formula & space group & method & volume per atom [Å³ per atom] \\
\hline
Au6AlP3 & No. 2 & r2SCAN+rVV10 & 18.4 \\